Computed values

the aqueous cleavage of the Si-O bond of Si(C3H7)(OH)2-OSiH3 (a cluster model of a low-k film or a silane's monolayer) by OH⁻ (3 added explicit waters, c(etchant) = 1 mol/L, along the associative path) was studied in PBE0-D3(BJ)/SMD//B3LYP-D4 (remark: this method missed its lab check; the change with temperature is unreliable), where its log10 of the per-bond transition state theory rate in s⁻¹ at 80 °C in 1 M etchant equals 2.7. A Ga atom (bonded to 5 O; 3.89 Å from the defect) at interstitial H (charge -1; as H on metal; nearest metals Ga at 1.5 Å, Ga at 2.2 Å, Ga at 2.8 Å, Ga at 3.1 Å and Ga at 3.7 Å) in amorphous indium gallium oxide with an atomic In:Ga ratio of 1:2 was studied in LAK on r²SCAN geometries (remark: such values missed their lab check; a learned potential made the glass; usually not the lowest form at this charge; includes a lasting rearrangement of the glass; the sign means little, as η is near 1), where its ⁷¹Ga C_Q equals -15.5 MHz. HfO₂ with the monoclinic P21/c crystal structure (in-plane lattice fixed to the polar phase's (101) plane at 0% biaxial strain, most stable orientation of this phase) was studied in r²SCAN+rVV10 (remark: the monoclinic phase is strongly distorted), where its β equals 94.0 degrees, its volume per cation equals 35.40 Å3 and its mean of the two in-plane normal stresses (positive in tension) equals 2.6 GPa. RuCl₄(ads) → RuCl₃(ads) + Cl(ads) on the Ru(0001) surface was studied in harmonic transition-state theory on rev-vdW-DF2 (remark: this method missed its lab check on barriers; it probably has a faster way to split; further bonds break past the saddle), where its log10 of the forward rate constant in s⁻¹ at 200 °C equals 10.5, its log10 of the forward rate constant in s⁻¹ at 300 °C equals 11.0, its log10 of the forward rate constant in s⁻¹ at 400 °C equals 11.3, its log10 k_b (s⁻¹ per site, unit coverages) at 300 °C equals 9.2 and its reactive sticking coefficient at 300 °C (log10) equals 0.0.